r2SCAN meta-GGA predicts that an O atom (of a hydroxyl; neighbours Zn at 2.07 Å (which has 5 O), In at 2.30 Å (5 O); H at 0.971 Å; 0.97 Å from the defect) at interstitial H (charge -1; as a hydroxyl; nearest metals Zn at 2.4 Å, Ga at 2.4 Å, Zn at 2.5 Å, In at 2.7 Å and In at 2.8 Å) in a-InGaZnO4 (remark: not checked against measurements; a learned potential made the glass; metals trap two of the electrons, and in HSE06 such forms are almost never as stable as charge +1; without the cell's charged background, about 0.2 eV higher per unit of positive charge; with the core hole its sign may differ) has an O 1s XPS binding energy shift (initial-state approximation) referenced to the mean of all O sites in the defect-free film of 0.26 eV and a ΔE_B(O 1s, initial state) with respect to the same site in the defect-free cell of -0.03 eV.